{"compound": "GaNbO4", "space_group": "C2/m", "system": "+1.5% equibiaxial strain in (001), other strain components zero", "method": "PET-MAD-S 1.6 (machine-learned potential)", "strain-induced change in total energy [meV atom⁻¹]": 6.952, "average in-plane normal stress (+ tensile, − compressive) [GPa]": 5.764}
{"compound": "CuSnS3", "space_group": "R-3", "system": "ε_[0001] = -2.25%, uniaxial", "method": "LDA", "remark": "doubtful: it relaxed to a cell whose proportions differ from the given one's by over 8%", "strain-induced change in total energy [meV atom⁻¹]": 0.542, "uniaxial stress (tension positive) [GPa]": -0.344}
{"compound": "hexagonal diamond Si", "space_group": "P63/mmc", "system": "+1.5% shear strain between [1-100] and [0001]", "method": "modified Tersoff (force field)", "strain-induced change in total energy [meV atom⁻¹]": 0.832, "τ_shear [GPa]": 0.887}
{"compound": "SiGe", "space_group": "P-6m2", "system": "shear strain of +1.2% between the [0001] and [11-20] directions", "method": "SCAN+rVV10", "strain-induced change in total energy [meV atom⁻¹]": 0.392, "τ_shear [GPa]": 0.632}
{"compound": "BaSr5Si2O10", "space_group": "Fmm2", "system": "(001)-plane biaxial strain: -2.4%", "method": "PBEsol", "strain-induced change in total energy [meV atom⁻¹]": 8.918, "average in-plane normal stress (+ tensile, − compressive) [GPa]": -4.234}
{"compound": "K2NiF4-type Ca2SiO4", "space_group": "I4/mmm", "system": "(100)-plane biaxial strain: +2%", "method": "SOGGA", "strain-induced change in total energy [meV atom⁻¹]": 7.937, "average in-plane normal stress (+ tensile, − compressive) [GPa]": 6.176}
{"compound": "Al3PAs2", "space_group": "P3m1", "system": "+2.4% biaxial strain in the (0001) plane, other dimensions held", "method": "r2SCAN", "strain-induced change in total energy [meV atom⁻¹]": 15.20, "average in-plane normal stress (+ tensile, − compressive) [GPa]": 4.381}
{"compound": "InGa5BAs7", "space_group": "R3m", "system": "-3% uniaxial strain along [0001]", "method": "PET-OMAD-S+D3(BJ) (machine-learned potential)", "strain-induced change in total energy [meV atom⁻¹]": 8.227, "uniaxial stress (tension positive) [GPa]": -4.078}
{"compound": "SrTiSi2O7", "space_group": "Cmcm", "system": "ε_[001] = +0.75%, uniaxial", "method": "PBEsol", "strain-induced change in total energy [meV atom⁻¹]": 0.530, "uniaxial stress (tension positive) [GPa]": 1.824}
{"compound": "InGaAlP3", "space_group": "P3m1", "system": "+1.5% equibiaxial strain in (0001), other strain components zero", "method": "PET-OMAD-S (machine-learned potential)", "strain-induced change in total energy [meV atom⁻¹]": 5.273, "average in-plane normal stress (+ tensile, − compressive) [GPa]": 2.510}
{"compound": "AgPbBr3", "space_group": "Pm", "system": "+2.4% equibiaxial strain in (001), other strain components zero", "method": "r2SCAN", "strain-induced change in total energy [meV atom⁻¹]": 5.469, "average in-plane normal stress (+ tensile, − compressive) [GPa]": 0.899}
{"compound": "Ga2Al2PAs3", "space_group": "Fmm2", "system": "-0.75% biaxial strain in the (001) plane", "method": "r2SCAN+D4", "strain-induced change in total energy [meV atom⁻¹]": 1.007, "average in-plane normal stress (+ tensile, − compressive) [GPa]": -0.989}
{"compound": "GaAlN2", "space_group": "P-4m2", "system": "(001)-plane biaxial strain: +0.8%", "method": "PBEsol", "strain-induced change in total energy [meV atom⁻¹]": 1.083, "average in-plane normal stress (+ tensile, − compressive) [GPa]": 2.022}
{"compound": "α-PbO", "space_group": "P4/nmm", "system": "ε_[001] = +3%, uniaxial", "method": "LDA", "strain-induced change in total energy [meV atom⁻¹]": 0.915, "uniaxial stress (tension positive) [GPa]": 0.490}
{"compound": "Ba2CuAuO4", "space_group": "P4/mmm", "system": "(100)-plane biaxial strain: -1%", "method": "SevenNet-0 (machine-learned potential)", "strain-induced change in total energy [meV atom⁻¹]": 1.492, "average in-plane normal stress (+ tensile, − compressive) [GPa]": -1.347}
{"compound": "Cu2ZnI4", "space_group": "I-42m", "system": "ε_[100] = -1%, uniaxial", "method": "GFN1-xTB (tight binding)", "strain-induced change in total energy [meV atom⁻¹]": 0.191, "uniaxial stress (tension positive) [GPa]": -0.185}
{"compound": "GaAl3N4", "space_group": "P-4m2", "system": "(001)-plane biaxial strain: -2.4%", "method": "rSCAN", "strain-induced change in total energy [meV atom⁻¹]": 11.62, "average in-plane normal stress (+ tensile, − compressive) [GPa]": -7.687}
{"compound": "ScIn3GaN5", "space_group": "R3m", "system": "(0001)-plane biaxial strain: -0.75%", "method": "r2SCAN", "strain-induced change in total energy [meV atom⁻¹]": 1.513, "average in-plane normal stress (+ tensile, − compressive) [GPa]": -2.250}
{"compound": "BeMg2Zn2Te5", "space_group": "R3m", "system": "+2.4% uniaxial deformation along [1-100], cell otherwise fixed", "method": "r2SCAN", "strain-induced change in total energy [meV atom⁻¹]": 3.788, "uniaxial stress (tension positive) [GPa]": 1.684}
{"compound": "ScGaN2", "space_group": "R-3m", "system": "+2% uniaxial deformation along [0001], cell otherwise fixed", "method": "TM", "strain-induced change in total energy [meV atom⁻¹]": 5.164, "uniaxial stress (tension positive) [GPa]": 8.152}
{"compound": "wurtzite ZnSe", "space_group": "P6_3mc", "system": "+1% uniaxial deformation along [11-20], cell otherwise fixed", "method": "Stillinger-Weber (force field)", "strain-induced change in total energy [meV atom⁻¹]": 0.723, "uniaxial stress (tension positive) [GPa]": 1.033}
{"compound": "InCdGaF6", "space_group": "P312", "system": "+3.6% biaxial strain in the (0001) plane, other dimensions held", "method": "PET-MAD-S 1.6 (machine-learned potential)", "strain-induced change in total energy [meV atom⁻¹]": 16.61, "average in-plane normal stress (+ tensile, − compressive) [GPa]": 4.041}
{"compound": "GaSnSb", "space_group": "P-3m1", "system": "ε_[1-100] = +1.5%, uniaxial", "method": "MACE-MPA-0 (machine-learned potential)", "strain-induced change in total energy [meV atom⁻¹]": 0.950, "uniaxial stress (tension positive) [GPa]": 0.630}
{"compound": "MnPt8", "space_group": "I4/mmm", "system": "shear strain of +4.5% between the [100] and [001] directions", "method": "MACE-MPA-0 (machine-learned potential)", "strain-induced change in total energy [meV atom⁻¹]": 8.919, "τ_shear [GPa]": 4.122}